First-principles data

When a hafnium atom occupying a titanium lattice site in Ta<sub>3</sub>TiC<sub>4</sub> [I4/mmm, No. 139] (substituted fraction x = 1/4) is calculated with r2SCAN meta-GGA, the a-axis length is 4.458 Å, the lattice parameter c is 8.895 Å, the average of the 6 shortest interatomic distances from the doping site is 2.257 Å and the atomic volume change ΔΩ/Ω<sub>0</sub> is 1.133 %.
We ran DFT (PBEsol) on an iron atom occupying a tungsten lattice site in V<sub>2</sub>W [Fd-3m, No. 227] (doped with 25% iron) and found that its a-axis length is 6.876 Å, its average of the 16 shortest interatomic distances from the doping site is 2.873 Å and its atomic volume change ΔΩ/Ω<sub>0</sub> is -1.941 %.
When AgAlSe<sub>2</sub>O<sub>8</sub> [C2/m, No. 12] is calculated with r2SCAN meta-GGA, the a-axis length is 8.099 Å, the length of lattice vector b is 5.314 Å and the lattice parameter c is 7.239 Å.
When TiNbMo<sub>6</sub> [Amm2, No. 38] is calculated with r2SCAN meta-GGA, the a-axis length is 4.483 Å, the length of lattice vector b is 6.331 Å and the lattice parameter c is 8.934 Å.
When a cobalt atom occupying an iron lattice site (site 2 of 3) in Fe<sub>7</sub>Ni [I4/mmm, No. 139] (substituted fraction x = 1/28) is calculated with DFT (PBEsol), the a-axis length is 3.955 Å, the lattice parameter c is 11.26 Å, the average of the 8 shortest interatomic distances from the doping site is 2.422 Å and the atomic volume change ΔΩ/Ω<sub>0</sub> is 0.179 %.
We ran DFT (PBEsol) on Au<sub>2</sub>Ag<sub>2</sub>Sn [C2/c, No. 15] (remark: doubtful: the k-mesh, or the interpolation on it, may be too coarse) and found that its a-axis length is 9.948 Å, its lattice parameter c is 7.542 Å and its ∠(a, c) of the conventional cell is 112.5 °.
When Sr<sub>2</sub>Ir<sub>3</sub>PtGa<sub>4</sub> [P-4m2, No. 115] is calculated with r2SCAN meta-GGA, the a-axis length is 4.300 Å and the lattice parameter c is 10.32 Å.
We ran DFT (PBEsol) on an aluminum atom occupying a platinum lattice site (next to 6 S) in a sheet of Pt<sub>3</sub>SeS<sub>5</sub> (substituted fraction x = 1/9) and found that its a-axis length is 3.548 Å, its length of lattice vector b is 18.45 Å, its vertical distance between the top and bottom atoms is 2.679 Å, its average of the 6 shortest interatomic distances from the doping site is 2.420 Å and its ΔA<sub>atom</sub>/A<sub>atom</sub> is -0.725 %.
When Hg substituting for Al (next to 6 Al, 1 Co, 1 Cu and 3 Rh) in RhCoCu2Al6 [P3m1] (1 in 18) is calculated with DFT (PBEsol), the a-axis length is 4.079 Å, the lattice parameter c is 10.12 Å, the average of the 11 shortest interatomic distances from the doping site is 2.831 Å and the atomic volume change ΔΩ/Ω<sub>0</sub> is 1.343 %.
When Sn substituting for Ga (site 1 of 5) in Ba2CuGa7 [C222] (1 in 21) is calculated with r2SCAN meta-GGA, the a-axis length is 6.369 Å, the length of lattice vector b is 6.388 Å, the lattice parameter c is 10.85 Å, the average of the 4 shortest interatomic distances from the doping site is 2.727 Å and the atomic volume change ΔΩ/Ω<sub>0</sub> is 1.364 %.
We ran r2SCAN meta-GGA on C14 CeOs2 [P63/mmc] and found that its a-axis length is 5.301 Å, its lattice parameter c is 8.987 Å, its density ρ is 15.81 g/cm³, its ⟨d<sub>NN</sub>⟩ is 2.788 Å and its minimum nearest-neighbour distance is 2.594 Å.
We ran DFT (PBEsol) on a hafnium atom occupying a niobium lattice site in TaNb<sub>2</sub>MoCo<sub>8</sub> [P-4m2, No. 115] (substituted fraction x = 1/4) and found that its a-axis length is 4.691 Å, its lattice parameter c is 6.635 Å, its average of the 16 shortest interatomic distances from the doping site is 2.806 Å and its atomic volume change ΔΩ/Ω<sub>0</sub> is 0.808 %.